DFT results

compound & space group & case & functional & remark & result \\
\hline
Ca$_3$Ag$_3$PAs$_2$ & P$\bar{6}$ & +1.2% biaxial strain in the (0001) plane & MACE-MPA-0 (machine-learned potential) & - & energy relative to the unstrained cell 2.254 meV/atom; mean in-plane stress, positive in tension 1.381 GPa \\
Sb$_2$Se$_3$ & Pnma & +1.5% uniaxial strain along [010] & MACE-MPA-0+D3(BJ) (machine-learned potential) & - & energy relative to the unstrained cell 0.747 meV/atom; uniaxial stress, positive in tension 0.572 GPa \\
NaLaTi$_2$O$_6$ & Amm2 & +1.8% shear strain between [010] and [001] & DFT (PBE) & - & energy relative to the unstrained cell 0.277 meV/atom \\
rock-salt SnSe & Fm$\bar{3}$m & +1.5% uniaxial strain along [001], other dimensions held & DFT (PBE) & - & energy relative to the unstrained cell 2.244 meV/atom; uniaxial stress, positive in tension 1.671 GPa \\
SnSiO4 & P21/c & +2.4% biaxial strain in the (001) plane, other dimensions held & rigid-ion Morse (force field) & - & energy relative to the unstrained cell 20.26 meV/atom; mean in-plane stress, positive in tension 12.48 GPa \\
ordered Sn$_{0.5}$Ge$_{0.5}$Te & P4/mmm & +3% biaxial strain in the (001) plane, other dimensions held & DFT (PBE) & - & energy relative to the unstrained cell 18.85 meV/atom; mean in-plane stress, positive in tension 3.195 GPa \\
MoSSe & - & 2D sheet, +3.6% uniaxial strain along a shortest lattice vector & GFN1-xTB (tight binding) & - & energy relative to the unstrained cell 8.929 meV/atom; uniaxial stress, positive in tension 2.393 N/m \\
ZrSi$_2$ & Cmcm & +1% biaxial strain in the (001) plane & SevenNet-l3i5 (machine-learned potential) & - & energy relative to the unstrained cell 2.070 meV/atom; mean in-plane stress, positive in tension 1.939 GPa \\
Pb8SSe7 & Amm2 & +2% uniaxial strain along [100], other dimensions held & rev-vdW-DF2 & doubtful & energy relative to the unstrained cell 4.189 meV/atom \\
In$_2$GaAlO$_6$ & Cm & -0.5% biaxial strain in the (100) plane & MACE-MPA-0+D3(BJ) (machine-learned potential) & - & energy relative to the unstrained cell 0.356 meV/atom; mean in-plane stress, positive in tension -0.972 GPa \\
BC$_2$N & Pmm2 & +1.5% uniaxial strain along [010] & DFT (PBE) & - & energy relative to the unstrained cell 3.411 meV/atom; uniaxial stress, positive in tension 12.42 GPa \\
Sc$_2$Ge$_2$Te$_5$ & P$\bar{3}$m1 & -0.8% biaxial strain in the (0001) plane & rev-vdW-DF2 & - & energy relative to the unstrained cell 1.035 meV/atom; mean in-plane stress, positive in tension -0.689 GPa \\